DFT results

[HSE06] SnGe7C2 (space group I-4m2), (100) in-plane biaxial strain of +2%, no out-of-plane cell relaxation (remark: doubtful): mean density of states in a window of roughly ±0.2 eV centred on E_F = 0.143 states/eV per atom
[PBEsol] Hf2Sn2O (space group P4/mmm): mean density of states in a window of roughly ±0.2 eV centred on E_F = 0.416 states/eV per atom, G_Hill = 38.45 GPa, Young's modulus E in the Hill approximation = 103.7 GPa, elastic tensor component C11 = 127.1 GPa, elastic tensor component C12 = 95.12 GPa, elastic tensor component C13 = 75.40 GPa
[r2SCAN] Tl3BiSe4 (space group I4/mmm): mean density of states in a window of roughly ±0.2 eV centred on E_F = 0.439 states/eV per atom
[r2SCAN] Mo2Cr3Fe (space group R-3m), +1.5% [11-20] uniaxial strain: mean density of states in a window of roughly ±0.2 eV centred on E_F = 1.377 states/eV per atom, E(ε) − E(0) = 2.382 meV/atom, uniaxial stress (tension positive) = 3.942 GPa
[HSE06] Sr2CaMg3 (space group P4/mmm): mean density of states in a window of roughly ±0.2 eV centred on E_F = 0.718 states/eV per atom
[PBEsol] BSb (boron antimonide) (space group R-3m): mean density of states in a window of roughly ±0.2 eV centred on E_F = 0.072 states/eV per atom
[HSE06+D3(BJ)] DyGeTe3 (space group P-31m) (remark: doubtful): mean density of states in a window of roughly ±0.2 eV centred on E_F = 0.565 states/eV per atom
[PBEsol+SOC] Ta2W3C2N3 (space group P3m1): mean density of states in a window of roughly ±0.2 eV centred on E_F = 0.219 states/eV per atom
[vdW-DF3-opt2] SrPdCuZn (space group R3m): mean density of states in a window of roughly ±0.2 eV centred on E_F = 0.421 states/eV per atom, Fermi velocity averaged over the Fermi surface = 6.717 10⁵ m/s
[r2SCAN] TiVNi2Si4 (space group P4/mmm): mean density of states in a window of roughly ±0.2 eV centred on E_F = 0.496 states/eV per atom, spin polarization ratio near the Fermi energy = 12.56 %, maximum atom-resolved spin moment = 0.986 μB
[r2SCAN+rVV10] Sc2TiN3 (space group Immm): mean density of states in a window of roughly ±0.2 eV centred on E_F = 0.235 states/eV per atom
[HSE03] TiAg (space group Pmma): mean density of states in a window of roughly ±0.2 eV centred on E_F = 0.637 states/eV per atom, spin polarization ratio near the Fermi energy = -7.63 %, maximum atom-resolved spin moment = 1.270 μB